First-principles data

KSnO(AsO4) in Pna21, orthorhombic was studied in DFT-r2SCAN, where its calculated band gap equals 3.2 eV.
Within DD-RSH-CAM with spin-orbit coupling, CsSbSe2 in P21/c, monoclinic is found to have a calculated band gap of 2.3 eV.